Crystal, Symmetry, Case, Functional, Remark, "Near-Fermi-level density of states (DOS, window half-width ≈ 0.4 eV) [states/eV per atom]"
trigonal Ga6Ta10N, "P-31m, #162", "Ge_Ga center, 1 in 12", r²SCAN+SOC, "doubtful: the average over energy may be far from the value at the Fermi level itself, and can even change the other way", 0.332
tetragonal Al3ZnNi4, "P4/mmm, #123", -, DFT (LDA), -, 0.468
tetragonal Au2NiMo, "P4mm, #99", "neutral v_Mo center, 32-atom cell", DFT-PBEsol, -, 0.725
trigonal Sn3NiIr2Sc3, "P31m, #157", "neutral v_Sn center, 27-atom cell", DFT-PBEsol, -, 0.476
orthorhombic Ni3Rh3Nb2, "Pmmm, #47", "neutral Ni_Rh center (site 1 of 3), 32-atom cell", DFT-r2SCAN, -, 0.541
HfTi4MoN6, C2/m, "neutral Hf-on-Ti antisite (site 2 of 2), 36-atom cell", DFT-PBEsol, -, 0.377
hexagonal Al3NiMg2, "P63/mmc, #194", "Ca_Mg center, 8.33% Ca", DFT-PBEsol, -, 0.325
hexagonal GaPtCa, "P-6m2, #187", "neutral Ga_Ca center, 36-atom cell", r²SCAN+SOC, -, 0.502